Calculated properties

RuO4 (C2/c), +1.5% biaxial strain in the (100) plane by LDA => computed min. direct gap 2.479 eV